AsSnPS6 [R3] | PBEsol+D3(BJ) | calculated bandgap energy: 0.2 eV
Sr2Pd3MgBi4 [P-4m2] | r2SCAN+rVV10 | calculated bandgap energy: 0.0 eV
Mg2Pt10As3P [C2] | HSE06 (remark: doubtful: it relaxed to a cell whose proportions differ from the given one's by over 8%) | calculated bandgap energy: 0.0 eV
wurtzite lithium bromide [P63mc], under 3 GPa pressure | HSE06@PBE | calculated bandgap energy: 6.4 eV [experiment: LiBr (NaCl structure, Fm-3m) at ambient pressure: band gap = 7.6 eV]